First-principles data

1. clean (111) facet of Cu, isopropoxodimethylaluminium adsorbed on a full inhibitor layer of acetylacetone (enol) (bound by Hacac → C5H7O2* + ½ H2; 2.7 per nm²), less one molecule per cell,, 1.48 nm² surface unit cell: r2SCAN+rVV10 shortest O–Cu distance between the molecule and the surface (O in the molecule, Cu in the surface) 2.16 angstrom, nearest-neighbor distance from the molecule's Al to inhibitor O 1.86 angstrom, z(Al, precursor) − z(top heavy atom, undisturbed layer) -0.4 angstrom, net Bader charge of the adsorbed molecule 0.04 e